{"compound": "rhombohedral UReO6 (uranium rhenium oxide)", "space_group": "R32", "method": "r2SCAN+rVV10", "density [g/cm³]": 7.66, "energy above competing phases [meV/atom]": 32, "cohesive energy [eV/atom]": 6.36, "states at Fermi level [per eV per atom]": 0.11}